Computed values

Crystal, Symmetry, Case, Theory, Remark, Result, experiment
In3GaSe2S2, Cm, at 6 GPa, HSE06+D3(BJ), without LO-TO splitting, maximum zone-center phonon frequency (no LO-TO splitting) 320 cm⁻¹, -
KMgPCl6, P312, -, PET-MAD-S 1.6 (machine-learned potential), -, elastic stiffness constant C44 8.44 GPa; νH 0.325; longitudinal wave velocity of the polycrystalline aggregate 3.795 km s⁻¹; transverse elastic wave velocity in the polycrystal 1.933 km s⁻¹; Debye temperature from elastic constants 214.0 K, -
LaAuZn2Ga, "Imm2, orthorhombic", -, DFT-r2SCAN, -, average DOS within approximately ±0.2 eV of the Fermi level 0.545 states/eV per atom; direction-averaged ωp 5.081 eV; direction-averaged ρλ 12.75 10⁻¹⁶ Ω m², -
Ge3SiO8, "C2/m, monoclinic", -, DFT-r2SCAN, -, volume per atom 8.9 Å^3/atom, -
Cd2Zn2S3Te, "R3m, rhombohedral", -2% biaxial strain in the (0001) plane, DFT-PBEsol, -, lowest optical phonon frequency at Γ (imaginary shown as negative) 20.28 cm⁻¹, -
TlInRuH6, "P312, trigonal", -, mTASK, -, average electron effective mass 0.58 m₀, -
brownmillerite Sr2In2O5, Ima2, -2.4% biaxial strain in the (100) plane, DFT-r2SCAN, -, total (electronic + ionic) dielectric constant 13.0, -
Pd2CuZn, P4mm, -, r2SCAN+rVV10, doubtful: it relaxed to a cell whose proportions differ from the given one's by over 8%, B0 166 GPa, -
AuAlO2, "Pna21, orthorhombic", -, DD-r2SCANH, -, calculated minimum direct band gap 4.109 eV, -
K2Zn2PAs, P-6m2, -, DFT-HSE06, -, calculated band gap 1.35 eV, -
Ba3GeS5, "P-43m, cubic", -, mBEEF, -, calculated band gap 3.08 eV, "Ba3GeS5 (orthorhombic, Pnma): band gap = 3.0 eV (single crystal)"
Na2InGaH4, Amm2, +1.6% uniaxial strain along [001], DFT-HSE06, -, volume per atom 16.7 Å^3/atom, -
Sc2HfRu3Si3, "Amm2, orthorhombic", -, DFT-r2SCAN, -, formation energy -0.99 eV atom⁻¹, -
Li2SrCaBi2, "P-3m1, trigonal", -, PET-MAD-S 1.6 (machine-learned potential), -, volume per atom 27.7 Å^3/atom, -
Fr4ZnAsP, "R3m, rhombohedral", -, DFT-PBEsol, -, volume per atom 44.1 Å^3/atom, -
Zn2Sn, "Fm-3m, cubic", -, PET-MAD-S 1.6 (machine-learned potential), -, shear modulus (VRH average) 10.40 GPa; VRH-averaged elastic modulus E 29.47 GPa; elastic stiffness constant C11 65.63 GPa; elastic stiffness constant C12 55.47 GPa; elastic stiffness constant C44 16.74 GPa; νH 0.416, -
RbNaSb2S4, "C2, monoclinic", -, DFT-PBEsol, -, transverse elastic wave velocity in the polycrystal 1.278 km s⁻¹; Debye temperature from elastic constants 140.9 K, -
InAsSb2Se2Te4, "Pm, monoclinic", -, r2SCAN+D3(BJ), -, lowest optical phonon frequency at Γ (imaginary shown as negative) -59.24 cm⁻¹, -
Cu8Ga, "I4/mmm, tetragonal", -, DFT-PBEsol, -, average DOS within approximately ±0.2 eV of the Fermi level 0.308 states/eV per atom; shear modulus (VRH average) 53.95 GPa; VRH-averaged elastic modulus E 145.6 GPa; elastic stiffness constant C11 261.3 GPa; elastic stiffness constant C12 78.39 GPa; elastic stiffness constant C13 143.4 GPa, -
orthorhombic SiS2, Ibam, +1.8% shear strain between [100] and [010], r2SCAN+D3(BJ), -, avg. NN distance rNN 2.128 Å; shortest bond length from Si to its first coordination sphere 2.128 Å; maximum distance from Si to its first-shell neighbors 2.129 Å, -
RuAl5, "P-3m1, trigonal", -, DFT-r2SCAN, -, average DOS within approximately ±0.2 eV of the Fermi level 0.421 states/eV per atom, -
δ-AuSn, "P63/mmc, hexagonal", -, PET-MAD-S 1.6 (machine-learned potential), -, lowest optical phonon frequency at Γ (imaginary shown as negative) 47.89 cm⁻¹, -
Ge4SSe2Te, P2/m, -, M06-SX, -, calculated band gap 0.19 eV, -
Ba2ZrNbO6, "Fm-3m, cubic", at 2 GPa, LDA (VWN), -, average DOS within approximately ±0.2 eV of the Fermi level 0.208 states/eV per atom, -